Simulation summary

We ran PBEsol on Sc6Cu4AlIn in #139 and found that its transverse sound velocity vt of the polycrystalline aggregate is 2.906 km/s and its Debye temperature from elastic wave velocities is 369.7 K. We ran HSE12s on Sc6AlN7 in Immm and found that its transverse sound velocity vt of the polycrystalline aggregate is 6.371 km/s and its Debye temperature from elastic wave velocities is 945.6 K. When CaLi2SiSTe3 in #8 is calculated with HSE06, the transverse sound velocity vt of the polycrystalline aggregate is 1.855 km/s and the Debye temperature from elastic wave velocities is 206.3 K. We ran r2SCAN on Ta9Sn2Pb in C2/m and found that its transverse sound velocity vt of the polycrystalline aggregate is 1.791 km/s and its Debye temperature from elastic wave velocities is 226.8 K. When Y4Ir2AgAuC2 in #139 is calculated with PBEsol, the transverse sound velocity vt of the polycrystalline aggregate is 2.579 km/s and the Debye temperature from elastic wave velocities is 322.2 K. We ran MACE-MPA-0 (machine-learned potential) on K3Hf2ZrTe6 in Cm and found that its transverse sound velocity vt of the polycrystalline aggregate is 1.696 km/s and its Debye temperature from elastic wave velocities is 177.2 K. When GaAl2P2As in #119 is calculated with PBEsol, the transverse sound velocity vt of the polycrystalline aggregate is 3.652 km/s and the Debye temperature from elastic wave velocities is 437.4 K. When ordered PbSi0.5Ge2.5 in #8 is calculated with PET-OMAD-S (machine-learned potential), the transverse sound velocity vt of the polycrystalline aggregate is 1.889 km/s and the Debye temperature from elastic wave velocities is 210.9 K. We ran SevenNet-0 (machine-learned potential) on NaLi3Sr2O4 in Cm and found that its transverse sound velocity vt of the polycrystalline aggregate is 3.361 km/s and its Debye temperature from elastic wave velocities is 468.8 K. We ran PET-MAD-S 1.6 (machine-learned potential) on Be2SnGeP2As2 in C2 and found that its transverse sound velocity vt of the polycrystalline aggregate is 3.367 km/s and its Debye temperature from elastic wave velocities is 409.4 K. We ran PBEsol on Mg2Zn2Se3Te in #6 and found that its transverse sound velocity vt of the polycrystalline aggregate is 2.031 km/s and its Debye temperature from elastic wave velocities is 230.2 K. We ran SevenNet-0 (machine-learned potential) on ordered Mg0.5Zn0.5Se in #31 and found that its transverse sound velocity vt of the polycrystalline aggregate is 1.879 km/s and its Debye temperature from elastic wave velocities is 211.6 K. When AgAu2Cu2 in #12 is calculated with EAM (force field) (remark: doubtful: it relaxed to a cell whose proportions differ from the given one's by over 8%), the transverse sound velocity vt of the polycrystalline aggregate is 1.552 km/s and the Debye temperature from elastic wave velocities is 211.5 K. When Y6C3SeS2 in #12 is calculated with SevenNet-l3i5 (machine-learned potential), the transverse sound velocity vt of the polycrystalline aggregate is 3.538 km/s and the Debye temperature from elastic wave velocities is 435.1 K. When Mn3Pb in #99 is calculated with PBEsol, the transverse sound velocity vt of the polycrystalline aggregate is 2.332 km/s and the Debye temperature from elastic wave velocities is 315.4 K. We ran SevenNet-l3i5 (machine-learned potential) on K3Tl2InI6 in #8 and found that its transverse sound velocity vt of the polycrystalline aggregate is 1.016 km/s and its Debye temperature from elastic wave velocities is 95.22 K.